Computed values

Task: estimate the r²SCAN+rVV10 result for the band of the Mo-Cl stretch of Cl bonded to Mo (mixed with the skeletal bend at Mo bonded to three Cl and two O; one mode per cell) at the reacting site after the step O-H* + O-MoCl4* → (O)2MoCl3* + HCl (earlier: MoCl5 binds at O-H and loses Cl as HCl) on amorphous SiO2 with 4.1 OH/nm² (cell covering 1.5 square nanometres) (remark: one small patch, and a learned potential made the glass; the product may have lower forms).
Answer: average interatomic distance in the bonds that stretch 2.260 Å and Cartesian interatomic force constant along the bond 14.5 eV/Å²

Q: What does DFT (PBEsol) give for the band of the Si-H stretch of SiH bonded to three Si (the higher in wavenumber of 2 such; 3 modes per cell) at the reacting site after the step Si-H* + SiMe3(NMe2) → Si-SiMe3* + HNMe2 on H/Si(111) at 1 ML coverage (one H atop each surface Si) (cell covering 1.2 square nanometres) (remark: the product may have lower forms)?
A: The average interatomic distance in the bonds that stretch is 1.506 Å.

Task: estimate the DFT (PBEsol) result for the band of the symmetric N-H stretch of weakly hydrogen-bonded NH2 bonded to Si (2 modes per cell) at the reacting site before the step N-H* + SiMe2(NMe2)2 → N-SiMe2(NMe2)* + HNMe2 on β-Si3N4(0001) (NH2: 6.0 nm⁻², NH: 6.0 nm⁻²) (cell covering 1.5 square nanometres).
Answer: average interatomic distance in the bonds that stretch 1.023 Å

Task: estimate the rev-vdW-DF2 result for the band of the Si-C stretch of CH3 bonded to Si (mixed with the rock of CH3 bonded to Si; 2 modes per cell) at the reacting site after the step O-H* + SiMe2(NMe2)2 → O-SiMe2(NMe2)* + HNMe2 on hydroxylated monoclinic HfO2(-111) with terminal and bridging OH densities of 2.3 and 2.3 nm⁻² respectively (cell covering 1.3 square nanometres) (remark: the product may have lower forms).
Answer: average interatomic distance in the bonds that stretch 1.881 Å